Task: estimate the r²SCAN result for lutetium at the yttrium position in YLa$_3$Sb$_4$ (space group Cmmm, #65) (1-in-4 replacement).
Answer: density of states N(E) averaged over approximately E$_F$ ± 0.4 eV 0.116 states/eV per atom

Q: What does r²SCAN give for the (100) surface of MnRh2Sb (space group I4/mmm) (8.2 Å film)?
A: The specific surface energy is 1.4 J/m^2.

Task: estimate the rev-vdW-DF2 result for VRh (space group P4/mmm) (remark: doubtful: it includes the strain energy of another functional's geometry).
Answer: ΔH$_f$ -0.4 eV/atom

Task: estimate the MGGAC result for a neutral S vacancy (next to 3 Zr) in HfZrSSe3 (space group P3m1) (48-atom cell) (remark: doubtful: the moment doesn't fit the electron count, so bands are partly filled on this k-mesh).
Answer: calculated ε(lowest unoccupied) − ε(highest occupied) 0.000 eV

Q: What does r²SCAN give for a neutral Se vacancy (site 1 of 3) in Pt3TeS2Se3 (space group P3m1) (36-atom cell)?
A: The density of states N(E) averaged over approximately E$_F$ ± 0.4 eV is 0.241 states/eV per atom.

Q: What does GGA-PBEsol give for BaSb$_2$ (space group I4$_1$/amd, #141)?
A: The B$_0$ is 45 GPa.

Task: estimate the r2SCAN+SOC result for a (1 0 0)-oriented surface of AlPt$_2$MgBa (space group I-4m2, #119) (8.6 Å thick layer) (remark: doubtful).
Answer: density of states N(E) averaged over approximately E$_F$ ± 0.2 eV 0.440 states/eV per atom

Task: estimate the GGA-PBEsol result for SnBa$_4$F$_{10}$ (space group I4/m, #87).
Answer: arithmetic mean of the Voigt and Reuss shear moduli 24.72 GPa, Young's modulus (Voigt–Reuss–Hill average) 65.94 GPa, C$_{11}$ 100.8 GPa, C$_{12}$ 49.88 GPa and C$_{13}$ 48.45 GPa